According to r²SCAN, Sc6CS5 (space group C2/m) has a plasma frequency of 3.87 eV, a rms Fermi velocity of 4.80 ×10⁵ m/s, a resistivity times mean free path of 16.4 ×10⁻¹⁶ Ω m², a lowest plasma frequency of 3.71 eV, a highest plasma frequency of 3.97 eV and a resistivity times mean free path along best axis of 15.4 ×10⁻¹⁶ Ω m².
According to r2SCAN+rVV10, AgBr$_{2}$Cl (space group Cm, monoclinic) has an electron mass (at 16° from [101]) of 0.14 m_e, an electron mass (along b) of 1.6 m_e and an electron mass (at 18° from [10−1]) of 5.1 m_e.
At the r²SCAN level, TiPtCuAl (space group F-43m) shows a states at Fermi level with spin-orbit coupling of 0.32 per eV per atom and a cohesive energy with spin-orbit coupling of 5.09 eV/atom.
At the r²SCAN level, intermetallic Fe$_{3}$Ga$_{2}$ (space group R$\bar{3}$m, rhombohedral) shows a volume of 13.7 Å³/atom.
At the r²SCAN level, Li$_{2}$MgN$_{2}$H$_{2}$ (space group Pbcn, orthorhombic) shows a mean Bader basin volume (Li) of 3.1 Å³, a mean Bader basin volume (Mg) of 5.4 Å³, a mean Bader basin volume (N) of 21.2 Å³ and a mean Bader basin volume (H) of 4.4 Å³.
At the r²SCAN level, intermetallic Ag$_{5}$Bi (space group Cmmm, orthorhombic) shows a volume of 19.4 Å³/atom.
At the r²SCAN level, Pt5Sb2 (space group Cmcm) shows a reflectance (450 nm) of 54 %, a reflectance (550 nm) of 56 %, a reflectance (633 nm) of 59 % and a reflectance (650 nm) of 60 %.
At the r2SCAN+rVV10 level, Eu$_{3}$Bi$_{2}$S$_{4}$F$_{4}$ (space group I4/mmm, tetragonal) shows a states at the Fermi level of 1.09 per eV per atom.
According to r2SCAN with spin–orbit coupling, rhabdophane-type yttrium phosphate has a valence spin splitting of 0.00 meV and a conduction spin splitting of 0.00 meV.
According to r²SCAN, intermetallic La$_{4}$Rh$_{2}$Pd (space group I$\bar{4}$2d, tetragonal) has a bulk modulus of 59 GPa.
According to r²SCAN, intermetallic La$_{3}$Mg$_{2}$Ag$_{3}$ (space group P6$_{3}$/mcm, hexagonal) has an interband ε2 (3 eV) of 8.4 and an interband ε2 (5 eV) of 5.1.
According to r2SCAN+U, the strontium manganese fluoride SrMnF$_{4}$ (space group I4$_{1}$/a, tetragonal) has a distance to the next valence band of its spin of 0.15 eV.
At the r²SCAN level, intermetallic Pt$_{2}$AuZn$_{3}$ (space group P4/mmm, tetragonal) shows a resistivity times mean free path along worst axis of 12.8 ×10⁻¹⁶ Ω m².
At the r²SCAN level, LiLaEuS3 (space group C2/m) shows a field gradient Vzz (Li) of -0.12 ×10²¹ V/m², a field gradient's asymmetry (Li) of 0.21, a quadrupole coupling size (Li) of 0.117 MHz, a highest NQR line (Li) of 0.059 MHz, a field gradient Vzz (La) of -0.77 ×10²¹ V/m² and a field gradient's asymmetry (La) of 0.71.
According to r²SCAN, beta-uranyl sulfate (space group P2$_{1}$/c, monoclinic) has a field gradient Vzz (U) of 90.3 ×10²¹ V/m², a field gradient's asymmetry (U) of 0.26, a field gradient Vzz (S) of -0.67 ×10²¹ V/m², a field gradient's asymmetry (S) of 0.79, a quadrupole coupling size (S) of 1.13 MHz and a highest NQR line (S) of 0.622 MHz.
According to HSE06, the strontium rhodium ruthenium oxide Sr$_{10}$RhRu$_{4}$O$_{20}$ (space group I4/m, tetragonal) has a calculated band gap of 0.70 eV.